Calculated properties

We ran ωB97M-V/SMD//B3LYP-D4 on the first transition state, in aqueous solution, for Si-C bond cleavage in the low-k SiOCH model cluster Si(OSiH₃)₂(OH)-CH₃ by NH₂O⁻ (3 further explicit waters, etchant at 1 mol/L, associative path; at this point: 2 Si-O bonds form and H transfer) and found that its Wiberg bond index of the Si–C bond to the leaving group is 0.76, its IAO atomic charge at the Si centre is 1.71 e and its IAO partial charge of the leaving carbon atom is -0.88 e.